Computed values

According to r2SCAN+DMFT on the frontier bands at 600 K, paramagnetic, orthorhombic Ba2 Fe1 O4 (Cmce) (bands: r2scan, kelvin: 600) has a paramagnetic gap from DMFT on the frontier bands of 1.4 eV, a screened local moment along a single axis in paramagnetic frontier-band DMFT of 4 Bohr magnetons and a single-axis instantaneous local moment (frontier-band DMFT) of 3.97 Bohr magnetons.

At the r2SCAN+DMFT on the frontier bands at 600 K, paramagnetic level, orthorhombic Mn2 O4 Sr1 (Ama2) (bands: r2scan, kelvin: 600) shows a paramagnetic gap from DMFT on the frontier bands of 4.2 eV and a screened local moment along a single axis in paramagnetic frontier-band DMFT of 4 Bohr magnetons.

According to r2SCAN+DMFT on the frontier bands at 600 K, paramagnetic, monoclinic Sr3Cr2O8 (bands: r2scan, kelvin: 600) has a paramagnetic gap from DMFT on the frontier bands of 3.1 eV and a screened local moment along a single axis in paramagnetic frontier-band DMFT of 1 Bohr magnetons.

According to PBEsol+DMFT on the frontier bands at 600 K, paramagnetic, orthorhombic Ba5 Mn2 O9 (Imm2) (kelvin: 600) has a paramagnetic gap from DMFT on the frontier bands of 3.7 eV, a screened local moment along a single axis in paramagnetic frontier-band DMFT of 3 Bohr magnetons and a single-axis instantaneous local moment (frontier-band DMFT) of 3 Bohr magnetons.